amorphous InGaZnO4 (cooled at 3 K/ps), O atom (bonded to 1 In, 1 Ga and 1 Zn; 3.12 Å from the defect) at an O vacancy (charge +2; the missing O was bonded to 3 Ga; nearest metals Ga at 1.7 Å, Ga at 2.1 Å, Ga at 2.7 Å, Ga at 2.7 Å and In at 3.3 Å) by r2SCAN meta-GGA (remark: such values missed their lab check; a learned potential made the glass; includes a lasting rearrangement of the glass) → ¹⁷O quadrupole coupling C_Q (eQV_zz/h) 5.41 MHz, asymmetry ηQ of the quadrupole coupling tensor 0.24